CuTiS<sub>3</sub> (space group Pnma) | r²SCAN | volume per atom 19.1 Å3/atom